1. C12H14N10O (space group P-1): r²SCAN+rVV10 shifted to the HSE06 gap direct absorption edge (α = 1 μm⁻¹) 4.17 eV, computed blueshift of the absorption onset from the bandgap 0.02 eV, direct absorption edge (α = 10 μm⁻¹) 4.33 eV, α_direct at λ = 589 nm 0.00 per μm, ideal solar cell efficiency for a 0.5 μm thick absorber with direct absorption only 0.0 %
2. K2CeCu2S4 (space group C2/m): r²SCAN m_h* (∥ b) 0.54 m_0, m*_h,a 20 m_0
3. MoMnIrGe (space group F-43m): r²SCAN J_s 0.43 T, degree of spin polarisation at the Fermi energy 82 %
4. C18H6Mn3O12 (space group P2_1/c): r²SCAN+rVV10 shifted to the HSE06 gap direct absorption edge (α = 1 μm⁻¹) 3.13 eV, computed blueshift of the absorption onset from the bandgap 0.04 eV, direct absorption edge (α = 10 μm⁻¹) 4.66 eV, α_direct at λ = 589 nm 0.00 per μm, ideal solar cell efficiency for a 0.5 μm thick absorber with direct absorption only 1.6 %
5. PbCrSn2Cl8 (space group P-1): r²SCAN+U+rVV10 cell volume per atom 28.0 Å3/atom
6. SrNiIrAs2 (space group I-4m2): r²SCAN NN Ir–As separation 2.42 Å, NN Ni–As separation 2.42 Å, NN Sr–As separation 3.29 Å
7. Sc4C2O (space group R-3m): r²SCAN spectral position of the reflectivity minimum 670 nm, dip reflectivity R_dip 25 %
8. EuHfO3Cl (space group C2/m): r²SCAN energy above the convex hull 30 meV/atom, crystal binding energy relative to isolated atoms 6.38 eV per atom, density 6.81 g cm⁻³, formation energy E_f calculated with spin–orbit coupling (SOC) -3.328 eV per atom
9. SrCuSF (space group P4/nmm): r²SCAN Cu 3d electron count per atom (filled states) 9.8, VBM-referenced center of mass of the occupied Cu 3d partial DOS -1.98 eV, S 3p electron count per atom (filled states) 5.2, VBM-referenced center of mass of the occupied S 3p partial DOS -3.76 eV, F 2p electron count per atom (filled states) 5.8, VBM-referenced center of mass of the occupied F 2p partial DOS -5.87 eV
10. MgPd3In2 (space group P-3m1): r²SCAN imaginary part of the interband dielectric function at 0.5 eV 42, imaginary part of the interband dielectric function at 0.75 eV 10, imaginary part of the interband dielectric function at 1 eV 4.2, imaginary part of the interband dielectric function at 1.25 eV 2.2, imaginary part of the interband dielectric function at 1.5 eV 1.4, imaginary part of the interband dielectric function at 2 eV 2.4
11. Zr4Pt2O (space group I4/mmm): r²SCAN mean net atomic charge of Zr from Bader analysis 1.66 e, mean net atomic charge of Pt from Bader analysis -2.58 e, mean net atomic charge of O from Bader analysis -1.49 e
12. Ca3CuAl3Sn2 (space group P-62m), 119Sn Mössbauer parameters: r²SCAN Sn isomer shift δ (vs. CaSnO3 or SnO2) 1.94 mm/s, Mössbauer quadrupole splitting of tin 1.91 mm/s, main component V_zz of the EFG tensor at Sn -23.1 ×10²¹ V/m², η of the EFG at Sn 0.00
13. Hf2Si (space group Pnma): r²SCAN worst-axis resistivity scaling figure of merit ρ_0 × λ 17.6 ×10⁻¹⁶ Ω m²
14. HgBiAs (space group R3m): r²SCAN+rVV10 imaginary part of the interband dielectric function at 3 eV 22, imaginary part of the interband dielectric function at 5 eV 5.5
15. Ti5Ni4Ru (space group P4/mmm): r²SCAN Drude plasma frequency 4.47 eV, root-mean-square Fermi velocity 3.10 ×10⁵ m/s, figure of merit ρ_0λ 8.00 ×10⁻¹⁶ Ω m², ω_p,min 3.40 eV, ω_p,max 4.93 eV, ρλ along the most favorable axis 6.66 ×10⁻¹⁶ Ω m²
16. Fr2CrSe2 (space group Ibam): r²SCAN+rVV10 hole effective mass along [001] 3.8 m_0, m*_h,a 9.7 m_0
17. Ba2Au5Ga (space group I4mm): r²SCAN intensity reflection coefficient at 450 nm 54 %, intensity reflection coefficient at 550 nm 54 %, intensity reflection coefficient at 633 nm 52 %, intensity reflection coefficient at 650 nm 52 %
18. C18H16IS8 (space group P-1): r²SCAN+rVV10 intensity reflection coefficient at 450 nm 18 %, intensity reflection coefficient at 550 nm 17 %, intensity reflection coefficient at 633 nm 15 %, intensity reflection coefficient at 650 nm 15 %
19. LaI2F (space group R3m): r²SCAN+rVV10 energy above the convex hull 0.0 meV/atom, crystal binding energy relative to isolated atoms 4.73 eV per atom, density 5.47 g cm⁻³, formation energy E_f calculated with spin–orbit coupling (SOC) -2.716 eV per atom
20. TaNb12Pt3 (space group Pmmm): r²SCAN mean Ta Bader volume 19.9 Å³, mean Nb Bader volume 15.8 Å³, mean Pt Bader volume 23.7 Å³
21. Sr2PdCu6Si (space group R-3m): r²SCAN Drude plasma frequency 3.74 eV, root-mean-square Fermi velocity 5.29 ×10⁵ m/s, figure of merit ρ_0λ 19.8 ×10⁻¹⁶ Ω m², ω_p,min 2.69 eV, ω_p,max 4.17 eV, ρλ along the most favorable axis 16.3 ×10⁻¹⁶ Ω m²
22. V3CrGa2N2 (space group P3m1): r²SCAN largest sphere-integrated spin magnetic moment 2.16 μB
23. SrAg2GaAl (space group Imm2): r²SCAN bulk modulus K 62 GPa
24. SrMg3Ir (space group P4/nmm): r²SCAN worst-axis resistivity scaling figure of merit ρ_0 × λ 19.2 ×10⁻¹⁶ Ω m²